[HSE] BeZn3SeTe3 (Amm2): cell volume per atom = 25.7 Å³/atom